molybdenum at the coincidence-lattice interface of rhodium (111) with the nitrogen-terminated (0001) face of WC-type TaN (areal solute density 1/1.00 nm⁻², commensurate 16:13 surface cells, θ = 13.9°, ε(TaN) = 1.5%, 1.5%) was studied in RPBE (remark: the same calculation in r2SCAN missed its lab check; an idealized interface, with no sites tried inside the TaN; the fracture surfaces are metastable), where its Rice-Wang change in the work of separation per solute atom (negative if embrittling) (solute on the Rh fracture surface) equals -0.02 eV.
Within rev-vdW-DF2, the band of the symmetric Ru-N stretch of NH2 bonded to two Ru (one mode per cell) at the reacting site before the step NH2* → NH* + H* (earlier: NH2 is adsorbed alone) on bare Ru(0001) surface (supercell cross-section 1.0 nm²) is found to have a mean length of the stretching bonds of 2.113 Å.